When Na3Mg2NpS6 (C2/m, #12) is calculated with r²SCAN, the mean Bader basin volume V_Bader of Na is 9.1 Å³, the mean Bader basin volume V_Bader of Mg is 5.8 Å³, the mean Bader basin volume V_Bader of Np is 17.7 Å³ and the mean Bader basin volume V_Bader of S is 31.8 Å³.
When Sc4Pt3Ge (R-3m, #166) is calculated with r²SCAN, the mean Bader basin volume V_Bader of Sc is 10.4 Å³, the mean Bader basin volume V_Bader of Pt is 26.5 Å³ and the mean Bader basin volume V_Bader of Ge is 22.9 Å³.
When FeNiIr2 (I-4m2) is calculated with r²SCAN, the mean Bader basin volume V_Bader of Fe is 9.4 Å³, the mean Bader basin volume V_Bader of Ni is 10.1 Å³ and the mean Bader basin volume V_Bader of Ir is 16.0 Å³.
When Sc3FeGa5 (Amm2, #38) is calculated with r²SCAN, the mean Bader basin volume V_Bader of Sc is 11.8 Å³, the mean Bader basin volume V_Bader of Fe is 15.8 Å³ and the mean Bader basin volume V_Bader of Ga is 20.7 Å³.